a-Ta2O5 slab with 4.7 surface OH per nm², reaction O-H* + MoCl5 → O-MoCl4* + HCl at a full inhibitor layer of butanethiol (bound by BuSH + OH* → C4H9S* + H2O; 3.1 per nm²), lateral cell area: 1.27 nm² by r2SCAN+rVV10 (remark: not checked against measurements; one patch of a glass that a learned potential made; other bonds change too; the reference layer relaxed to a lower form; the slab has a lower form) → reaction energy (from the separated reactants to the adsorbed products) -0.50 eV, reaction energy (from the separated reactants to the separated products) -0.32 eV